Compound & Space group & Case & Theory & Remark & Result \\
\hline
gaseous MnMe⁺ & - & sextet, cation of: methylmanganese & ωB97X-D3(BJ) & - & r(Mn-C) 1.998 angstrom \\
gaseous Mn(CO)2 & - & name: dicarbonylmanganese & ωB97X-D3(BJ) & - & distance between the central Mn atom and a coordinating C atom 1.871 angstrom; C–Mn–C interatomic angle 180 deg \\
Cu (copper) & Fm-3m & Mn_Cu-C_i pair, supercell with 108 lattice sites & DFT-r2SCAN & - & Mn–C separation in the most stable configuration found 1.86 angstrom \\
gaseous MnCp⁺ & - & sextet, cation of: (cyclopentadienyl)manganese & ωB97X-D3(BJ) & - & distance between the central Mn atom and a coordinating C atom 2.253 angstrom \\
gaseous Mn(CO)4 & - & name: tetracarbonylmanganese & ωB97X-D3(BJ) & a ground state's spin is unsure & distance between the central Mn atom and a coordinating C atom 1.865 angstrom; smallest ∠(C–Mn–C) 90 deg; largest carbon–manganese–carbon bond angle 178 deg \\